Calculated properties

When B GB diffusion in bcc Mo (along the Σ3(112)[1-10] STGB) is calculated with RPBE (remark: the same calculation in r2SCAN missed its lab check), the activation energy including any defect formation (along [1-10]) is 1.79 eV, the activation energy including any defect formation (along [11-1]) is 1.79 eV, the activation energy in the easiest direction minus the bulk's is 0.59 eV and the activation energy in the easiest direction minus the bulk's, plus the segregation energy is -0.63 eV.
We ran HSE06 on r2SCAN+rVV10 geometries on layered hexagonal (held flat) Zn0.67Mg0.33O with uncompensated vacancies on 6.25% of the O sites (fully relaxed, single Zn$_{32}$Mg$_{16}$O$_{45}$ SQS) (remark: not checked against measurements) and found that its energy relative to the wurtzite phase is 77.4 meV per formula unit.